Computed values

Formula, Symmetry, Case, Method, Remark, Result
an isolated pair of neutral S and Os atoms, -, "lowest electronic state found, relative to the separate atoms", scalar-relativistic r²SCAN, "not checked against measurements; lacks spin-orbit coupling, which matters here", interaction energy at a separation of 1.6 Å 1.557 eV; interaction energy at a separation of 1.8 Å -3.190 eV; interaction energy at a separation of 2 Å -4.603 eV
CH2CCH2/Mo(321) adsorption system, -, -, rev-vdW-DF2, this method missed its lab check on binding energies, harmonic Gibbs free energy of adsorption at 10 Pa and 200 °C -1.79 eV; harmonic Gibbs free energy of adsorption at 10 Pa and 300 °C -1.52 eV; harmonic Gibbs free energy of adsorption at 10 Pa and 400 °C -1.24 eV
"acetylacetone (enol) adsorbed on Si(100)-(2×1), with one Cl on each dimer atom", -, "adsorbed as the whole molecule, 0.85 per square nanometre", RPA+rSE@PBEsol//r²SCAN+rVV10, not checked against measurements, adsorbate binding energy E_b (more negative = stronger binding) -0.38 eV
amorphous InZnO_x (In/Zn = 1/3), -, "O atom (bonded to 4 Zn at 1.98 to 2.14 Å), quenched sample no. 1, free of defects", r²SCAN with semicore states, such values missed their lab check; a learned potential made the glass, C_Q (e²qQ/h) of ¹⁷O -1.82 MHz
gas-phase release of a singly charged chlorine cation from ZrFCl⁺ to form ZrF, -, -, ωB97M-V//ωB97X-D3(BJ), not checked against measurements; a ground state's spin is unsure, ΔE of dissociation at 0 K 10.95 eV
Li7Ge2, Cmmm, "r2SCAN structure, axes c < a < b", r²SCAN + Boltzmann transport with a constant relaxation time, this method missed its lab check on Hall coefficients for a constant mean free path; so anisotropic that a polycrystal's value can lie far from the mean, "low-field ordinary Hall constant at 295 K for a field applied along the a direction (positive if hole-like) -7.49 ×10⁻¹⁰ m³/C; ordinary R_H (B ∥ b, B → 0, 295 K) 0.031 ×10⁻¹⁰ m³/C; low-field ordinary Hall coefficient R_H at 295 K for B ∥ c 0.763 ×10⁻¹⁰ m³/C; direction-averaged ordinary low-field Hall coefficient R_H at 295 K (negative for electrons) -2.23 ×10⁻¹⁰ m³/C"
CH3CCH adsorbed on Co/Si-terminated CoSi2(110), -, -, detailed balance with unit sticking on RPBE//rev-vdW-DF2, the same calculation in rev-vdW-DF2 missed its lab check on binding energies, log₁₀ of the desorption rate coefficient in s⁻¹ at 200 °C 0.7; log₁₀ of the desorption rate coefficient in s⁻¹ at 300 °C 3.6; log₁₀ of the desorption rate coefficient in s⁻¹ at 400 °C 5.7
the product complex of the gas-phase reaction Si(OCH3)3(CH2CH2CH3) + B(OH)(OSiH3)2 → Si(OCH3)2(CH2CH2CH3)(OB(OSiH3)2) + CH3OH, -, singlet; second reactant: a molecular model of boron's hydroxyl; surface modeled: silica, PW6B95-D3(BJ)//ωB97X-D3(BJ), not checked against measurements, "enthalpy minus the summed enthalpies of the isolated reactants, all at 298 K -38.0 kJ mol⁻¹"
non-crystalline In–Ga–Zn oxide with [In]:[Ga]:[Zn] = 2:2:1, -, "O atom (bonded to 1 In, 2 Ga and 1 Zn; 2.40 Å from the defect) at interstitial H (charge -1; as H on metal; nearest metals Ga at 1.8 Å, Zn at 1.9 Å, In at 2.0 Å, Ga at 3.3 Å and Zn at 3.7 Å)", r²SCAN, such values missed their lab check; a learned potential made the glass; usually not the lowest form at this charge, C_Q (e²qQ/h) of ¹⁷O -4.25 MHz; electric field gradient asymmetry parameter 0.67
amorphous GaZnO_x (Ga/Zn = 1/1), -, "Zn atom (neighbours O at 1.91, 1.94 and 2.03 Å; H at 1.64 Å; nearest metal Zn at 2.99 Å; 1.64 Å from the defect) at an O vacancy holding one H (charge -1; as H on metal; the missing O was bonded to 2 Ga and 2 Zn; nearest metals Ga at 1.3 Å, Zn at 1.8 Å, Zn at 2.1 Å, Zn at 3.2 Å and Zn at 3.4 Å)", LAK on r²SCAN geometries, "such values missed their lab check; a learned potential made the glass; metals trap two of the electrons, and in HSE06 such forms are almost never as stable as charge +1", zinc-67 quadrupolar coupling C_Q 16.7 MHz; electric field gradient asymmetry parameter 0.81
reaction Cu(P(CH3)3)* → Cu* + P(CH3)3* on Al-terminated θ-CuAl2(001) precovered with 10.9 Al per nm², -, A = 1.46 nm², harmonic transition-state theory on optB88-vdW//rev-vdW-DF2, the same calculation in rev-vdW-DF2 missed its lab check on clean surfaces' barriers, log10 of the rate constant of the forward reaction in s⁻¹ at 200 °C 5.7; log10 of the rate constant of the forward reaction in s⁻¹ at 300 °C 7.0; log10 of the rate constant of the forward reaction in s⁻¹ at 400 °C 7.9; base-10 logarithm of the per-site reverse rate constant in s⁻¹ at 300 °C and unit coverages 7.6
amorphous InGaZnO4, -, "In atom (neighbours O at 2.11, 2.12, 2.12, 2.20, 2.26 and 2.34 Å; nearest metal In at 3.16 Å; 4.02 Å from the defect) at an O vacancy holding two H (charge +1; as one H on metal and a hydroxyl; the missing O was bonded to 1 In and 2 Ga; nearest metals Ga at 2.0 Å, Ga at 2.2 Å, In at 2.3 Å, Zn at 2.9 Å and Zn at 3.0 Å)", r²SCAN, a learned potential made the glass; it may ionize in a larger cell; this form is never the stable one in HSE06, integrated s spin density within the atom's PAW sphere 0.005 electrons; p-orbital spin population in the atom's PAW sphere 0.001 electrons; d-orbital spin population in the atom's PAW sphere 0.000 electrons
TiN, -, "V_N-mediated P_N diffusion, path: the lowest for long-range travel", RPBE, a rival form or path lies close; not checked against measurements, "pressure derivative of the migration barrier, dE_m/dP 7.0 Å^3; lowest slope of migration energy vs. tensile biaxial strain in the (001) plane among hop orientations -256 meV/%; highest slope of migration energy vs. tensile biaxial strain in the (001) plane among hop orientations -139 meV/%; lower limit over orientations of the slope of hopping barrier versus tensile strain, uniaxial loading along [100] -104 meV/%; maximum strain derivative of the migration barrier over orientations, uniaxial stress along [100] (tensile strain positive) -9 meV/%"
tetragonal PbTiO3, -, As-on-Pb substitution (As_Pb), DD-RSH-CAM, a lower state may be missing; this method missed its lab check, (0/+1) charge transition level above the VBM 2.81 eV; (0/+1) charge transition level below the CBM 1.07 eV
monoclinic HfO2, P21/c, "interstitial F, net spin 1 μB at charge 0 and 0 μB at charge -1, in a metastable form at charge -1", r²SCAN, the host also self-traps holes; such energies were too low in their lab check, vertical hole photoionization energy of the defect in charge state 0 2.71 eV
amorphous InGaO_x (In/Ga = 1/2), -, "Ga atom (bonded to 4 O; to 5 O without the defect; 3.48 Å from the defect) at an O vacancy (charge +2; the missing O was bonded to 1 In and 2 Ga; nearest metals Ga at 1.8 Å, Ga at 2.2 Å, In at 2.7 Å, Ga at 3.5 Å and Ga at 3.5 Å)", r²SCAN, "such values missed their lab check; a learned potential made the glass; includes a lasting rearrangement of the glass; the sign means little, as η is near 1", gallium-71 quadrupolar coupling C_Q -30.4 MHz; electric field gradient asymmetry parameter 0.92
one ruthenium atom replacing aluminum in the outermost plane of the aluminum-terminated (110) face of gamma-TiAl, -, planes indexed using the cell with four atoms, RPBE on rescaled rev-vdW-DF2 geometries, the same calculation in rev-vdW-DF2 missed its lab check on pure metals, Ru_Al defect formation energy with chemical potentials from solid Ru and solid Al 0.17 eV; energy of the impurity at this site relative to the same kind of site 5.5 Å deep (negative means more stable here) 0.36 eV
gaseous RuF2(CO)⁺, -, "quartet, cation of: carbonyldifluororuthenium", ωB97X-D3(BJ), -, vibrational zero-point energy 0.335 eV; minimum harmonic frequency ω_min 100 cm^-1; highest harmonic vibrational frequency 2360 cm^-1
the reaction SiBr3CH3* → SiBr2CH3* + Br* on Si-terminated tetragonal MoSi2(112), -, -, r²SCAN+rVV10//rev-vdW-DF2, the same calculation in rev-vdW-DF2 missed its lab check, activation barrier relative to the adsorbed reactant 0.71 eV; apparent activation energy relative to the gas-phase reactant 0.15 eV
single gas-phase pair of neutral Ir and Au atoms, -, "lowest-energy electronic solution found, head-on encounter, energy as E_CM", scalar-relativistic CCSD(T), not checked against measurements, r_min(E = 300 eV) 1.023 Å
bixbyite In2O3, #206, Ti interstitial (Ti_i), r²SCAN with HSE06 band edges + a polaron self-interaction correction, a lower state may be missing; less sure for a partly filled d or f shell; an unsure finite-size correction; the host's gap may be too narrow, (+3/+4) charge transition level above the VBM 1.74 eV; (+3/+4) charge transition level below the CBM 0.87 eV
α-Ga2O3, R-3c, interstitial Cr, DD-RSH-CAM, a lower state may be missing; this method missed its lab check on levels, zero-phonon line for hole capture in charge state +2 5.02 eV; E_rel (h⁺ capture at q = +2) 1.42 eV; mean energy of the phonons coupled to hole capture by a centre of charge +2 67 meV; Huang–Rhys factor (lower bound) for hole capture in the +2 charge state 21.1; classical nonradiative hole-trapping barrier (defect charge +2 before capture) 2.29 eV; luminescence band maximum for radiative capture of a hole by the defect with charge +2 3.60 eV
Al–I scission in adsorbed [MeC(NMe)2]AlI yielding surface-bound [MeC(NMe)2]Al and I fragments on Al/Co-terminated CoAl(110), -, "Me-amd: N,N'-dimethylacetamidinate", optB88-vdW//rev-vdW-DF2, the same calculation in rev-vdW-DF2 missed its lab check; a bond is so stretched that an adsorbate may be little more than its pieces, activation barrier relative to the adsorbed reactant 0.15 eV
rhombohedral YOF, #166, Ti interstitial (Ti_i), HSE, a lower state may be missing; less sure for a partly filled d or f shell; the host's gap may be too narrow; this method missed its lab check, (+1/+2) charge transition level above the VBM 5.13 eV; (+1/+2) charge transition level below the CBM 1.50 eV; (0/+1) charge transition level above the VBM 5.45 eV; (0/+1) charge transition level below the CBM 1.18 eV